formula  space group  functional  bulk modulus B [GPa]
La<sub>2</sub>Co<sub>2</sub>Ge<sub>2</sub>N  C2/m, #12  GGA-PBEsol  104
Cu<sub>2</sub>AlFeS<sub>4</sub> (copper aluminum iron sulfide)  I-4, #82  PET-OMat-S (machine-learned potential)  72